[HSE06 hybrid DFT] bixbyite In2O3 (No. 206), Sn_In: μ_spin(q = +1) = 0 Bohr magnetons